Calculated properties

At the DFT-r2SCAN level, Y2NiGaGe5 (Amm2) shows an elastic constant (C11) of 145 GPa, an elastic constant (C12) of 60.5 GPa, an elastic constant (C13) of 44.2 GPa, an elastic constant (C22) of 149 GPa, an elastic constant (C23) of 57.4 GPa and an elastic constant (C33) of 184 GPa.

At the r²SCAN+rVV10 level, C7H12N2O2 (P-1) shows an elastic constant (C11) of 31.7 GPa, an elastic constant (C12) of 9.6 GPa, an elastic constant (C13) of 17.7 GPa, an elastic constant (C22) of 29.3 GPa, an elastic constant (C23) of 10.4 GPa and an elastic constant (C33) of 29.6 GPa.

At the r²SCAN+rVV10 level, CsGaSe2-mC64 shows an elastic constant (C44) of 10.4 GPa, an elastic constant (C55) of 10.4 GPa, an elastic constant (C66) of 26.6 GPa, an elastic constant (C15) of 0.0 GPa, an elastic constant (C25) of 0.0 GPa and an elastic constant (C35) of 0.0 GPa.

At the DFT-r2SCAN level, TmCuPb (P63mc) shows an elastic constant (C11) of 155 GPa, an elastic constant (C12) of 64.4 GPa, an elastic constant (C13) of 41.0 GPa, an elastic constant (C33) of 128 GPa and an elastic constant (C44) of 62.1 GPa.

At the r²SCAN+rVV10 level, potassium trichlorocadmate (Pnma) shows an elastic constant (C11) of 32.8 GPa, an elastic constant (C12) of 21.7 GPa, an elastic constant (C13) of 20.3 GPa, an elastic constant (C22) of 52.4 GPa, an elastic constant (C23) of 19.6 GPa and an elastic constant (C33) of 43.0 GPa.

According to DFT-r2SCAN, Pd4Au4In (I4/mmm) has an elastic constant (C11) of 201 GPa, an elastic constant (C12) of 124 GPa, an elastic constant (C13) of 152 GPa, an elastic constant (C33) of 189 GPa, an elastic constant (C44) of 59.7 GPa and an elastic constant (C66) of 31.2 GPa.

At the DFT-r2SCAN level, Cu2In2Se3S (C2) shows an elastic constant (C44) of 33.9 GPa, an elastic constant (C55) of 22.0 GPa, an elastic constant (C66) of 35.4 GPa, an elastic constant (C15) of -9.1 GPa, an elastic constant (C25) of 0.2 GPa and an elastic constant (C35) of 10.3 GPa.

According to DFT-r2SCAN, Ca2CuRhN2 (Pmmm) has an elastic constant (C44) of 33.6 GPa, an elastic constant (C55) of 43.2 GPa and an elastic constant (C66) of 30.7 GPa.

According to DFT-r2SCAN, HfVGa (Imma) has an elastic constant (C44) of 91.3 GPa, an elastic constant (C55) of 104 GPa and an elastic constant (C66) of 82.6 GPa.

At the r²SCAN+U level, CaLa2FeO6 (P-1) shows an elastic constant (C44) of 75.9 GPa, an elastic constant (C55) of 57.3 GPa, an elastic constant (C66) of 51.8 GPa, an elastic constant (C14) of -6.9 GPa, an elastic constant (C15) of 2.0 GPa and an elastic constant (C16) of 22.0 GPa.

At the r²SCAN+U level, columbite cobalt(II) niobate shows an elastic constant (C11) of 235 GPa, an elastic constant (C12) of 124 GPa, an elastic constant (C13) of 129 GPa, an elastic constant (C22) of 229 GPa, an elastic constant (C23) of 104 GPa and an elastic constant (C33) of 279 GPa.

At the r²SCAN+rVV10 level, Pb2Sb2S5 (Pnma) shows an elastic constant (C44) of 18.3 GPa, an elastic constant (C55) of 13.4 GPa and an elastic constant (C66) of 13.3 GPa.

At the r²SCAN+rVV10 level, CuTe2Cl (P21/c) shows an elastic constant (C46) of -0.1 GPa.

At the DFT-r2SCAN level, Ti2AlO (P63/mmc) shows an elastic constant (C11) of 301 GPa, an elastic constant (C12) of 78.1 GPa, an elastic constant (C13) of 114 GPa, an elastic constant (C33) of 301 GPa and an elastic constant (C44) of 118 GPa.

According to DFT-r2SCAN, Co2ZnGe (Fm-3m) has an elastic constant (C11) of 263 GPa, an elastic constant (C12) of 149 GPa and an elastic constant (C44) of 109 GPa.

At the DFT-r2SCAN level, oP10-chromium tetraboride shows an elastic constant (C44) of 270 GPa, an elastic constant (C55) of 296 GPa and an elastic constant (C66) of 271 GPa.